{"compound": "triclinic CrO8P2SrZn(01-1) surface", "space_group": "P-1", "system": "outermost layer 2 O, subsurface O and Cr, from the bulk band edges", "method": "HSE06 hybrid DFT", "conduction band minimum below the vacuum level [eV]": 2.19}
{"compound": "(YxLu1−x)2O3 (x = 0.25)", "space_group": "Ia-3", "system": "random solid solution", "method": "r2SCAN meta-GGA", "ΔE_mix [meV atom⁻¹]": 2.3, "regular solution parameter Ω [eV per shared site]": 0.030, "density [g/cm^3]": 8.33, "excess volume relative to Vegard's law [%]": 0.0}
{"compound": "Gd2S3-type Y2O3", "space_group": "Pnma", "system": "Mn on Y's site, site 4c at 0.26 0.25 0.95", "method": "r2SCAN with HSE06 band edges", "remark": "further charges may be stable", "unpaired-spin count for q = +3": 1, "unpaired-spin count for q = +2": 2, "unpaired-spin count for q = +1": 3, "unpaired-spin count for q = 0": 4, "unpaired-spin count for q = -1": 5}
{"compound": "hexagonal Mn6Sn6Tb(10-10) surface", "space_group": "P6/mmm", "system": "outermost layer 2 Sn, subsurface 4 Mn", "method": "r2SCAN meta-GGA", "vacuum work function [eV]": 4.41}
{"compound": "diamond cubic Si", "system": "tin-bismuth pair (Sn_{Si}–Bi_{Si})", "method": "HSE06 hybrid DFT", "remark": "shallow levels aren't counted", "sole stable charge state q [e]": 1}
{"compound": "Ba2InGaO5", "space_group": "Imma", "system": "(130) surface, ending in half a plane of Ga over O", "method": "r2SCAN meta-GGA", "mean tensile surface stress (τ11 + τ22)/2 [N/m]": 0.2}
{"compound": "tetragonal Cd2GeP4Sn", "space_group": "I-4", "system": "antimony replacing tin", "method": "r2SCAN with HSE06 band edges", "unpaired-spin count for q = +1": 0.00, "unpaired-spin count for q = 0": 1}
{"compound": "orthorhombic Ca2O4Ti", "space_group": "Pnma", "system": "calcium-on-titanium antisite defect", "method": "r2SCAN with HSE06 band edges", "remark": "further charges may be stable", "unpaired-spin count for q = +1": 1, "unpaired-spin count for q = -1": 1, "unpaired-spin count for q = -2": 0.00}
{"compound": "Ta4MoC4", "space_group": "I4/m", "system": "(101) surface, ending in Ta over C and Ta", "method": "r2SCAN meta-GGA", "surface energy per unit area [J/m²]": 3.14}
{"compound": "orthorhombic Al2MgO4(001) surface", "space_group": "Cmcm", "system": "outermost layer half a plane of O, subsurface Al, from the bulk band edges", "method": "HSE06 hybrid DFT", "conduction band minimum below the vacuum level [eV]": 1.23}
{"compound": "cubic Ir2Tm(311) surface", "space_group": "Fd-3m", "system": "outermost layer Tm, subsurface 3 Ir", "method": "r2SCAN meta-GGA", "vacuum work function [eV]": 4.00}
{"compound": "orthorhombic La2Mo2O7(010) surface", "space_group": "Pnnm", "system": "outermost layer O, subsurface La, O and MoO", "method": "r2SCAN meta-GGA", "mean tensile surface stress (τ11 + τ22)/2 [N/m]": 1.0}
{"compound": "orthorhombic Ba2O5Re(001) surface", "space_group": "Pnma", "system": "outermost layer Ba, subsurface O, from the bulk band edges", "method": "r2SCAN meta-GGA", "remark": "The ionisation energy lies outside the usual range, so it may be wrong", "conduction band minimum below the vacuum level [eV]": 1.32}
{"compound": "cubic Ba2CaO6Te(111) surface", "space_group": "Fm-3m", "system": "outermost layer half a plane of Ca, subsurface Ba, from the bulk band edges", "method": "r2SCAN meta-GGA", "ionization energy [eV]": 3.48}
{"compound": "Ta1.5Nb1.5Sn", "space_group": "Pm-3n", "system": "random solid solution", "method": "r2SCAN meta-GGA", "ΔE_mix [meV atom⁻¹]": -0.2, "regular solution parameter Ω [eV per shared site]": -0.001, "net spin magnetization [Bohr magnetons per atom]": 0.00, "density [g/cm^3]": 11.82, "excess volume relative to Vegard's law [%]": 0.0}
{"compound": "rhombohedral InLaOP(0001) surface", "space_group": "R-3m", "system": "outermost layer O, subsurface La", "method": "r2SCAN meta-GGA", "computed surface gap [eV]": 1.90}
{"compound": "monoclinic Cd2Mn3O8(100) surface", "space_group": "C2/m", "system": "outermost layer Cd, subsurface 4 O, from the bulk band edges", "method": "HSE06 hybrid DFT", "conduction band minimum below the vacuum level [eV]": 2.83}
{"compound": "Sr3NiRhO6", "space_group": "R-3c", "method": "r2SCAN meta-GGA", "net magnetic moment μ [Bohr magnetons per atom]": 0.09}
{"compound": "monoclinic BF5Fe(100) surface", "space_group": "C2/c", "system": "outermost layer F, subsurface F and FeBF, from the bulk band edges", "method": "r2SCAN+U", "conduction band minimum below the vacuum level [eV]": 2.86}
{"compound": "orthorhombic BaO4Sr2Zn(001) surface", "space_group": "Cmcm", "system": "outermost layer half a plane of BaZnO, subsurface O, from the bulk band edges", "method": "r2SCAN meta-GGA", "conduction band minimum below the vacuum level [eV]": 1.00}
{"compound": "zircon-type HfO4Si", "system": "interstitial antimony (Sb_{i}) diffusion, -1 charge state", "method": "HSE06 hybrid DFT", "migration barrier Em in the [0 0 1] direction [eV]": 0.57}
{"compound": "tetragonal Ho2O2Sb(103) surface", "space_group": "I4/mmm", "system": "outermost layer O, subsurface Ho2Sb", "method": "r2SCAN meta-GGA", "mean tensile surface stress (τ11 + τ22)/2 [N/m]": 2.1}
{"compound": "Ta2VC2", "space_group": "C2/m", "system": "(20-1) surface, ending in Ta2C2 over V", "method": "r2SCAN meta-GGA", "mean tensile surface stress (τ11 + τ22)/2 [N/m]": 4.2}
{"compound": "orthorhombic AgAuBa4O6", "space_group": "Cmcm", "system": "missing gold atom, Δμ at the growth limit of lowest defect ΔHf", "method": "r2SCAN with HSE06 band edges", "midgap formation energy [eV]": 1.91}